* Al on Mo sites at the (211) twin boundary in C11b MoSi₂, solute concentration at the boundary of 1 atom/0.85 nm²: r2SCAN meta-GGA (remark: not checked against measurements) solute segregation energy to the energetically preferred site from a substitutional site in bulk MoSi₂ (negative if bound) -1.69 eV
* S substituting for Mo at the coincidence interface of tetragonal MoSi2(110) with N-terminated TiN(111), substituting for Mo 0.5 Å from the interface plane, one solute atom per 0.71 nm², matched at 4:9 surface cells, rotated by 0.1°, TiN strained by 0.9% and 0.6%: r2SCAN meta-GGA (remark: not checked against measurements; an idealized interface, with no sites tried inside the TiN; the solute relaxes over 1 Å off that site) segregation energy from substitutional solution in the MoSi₂ bulk (negative when the solute is bound) -5.22 eV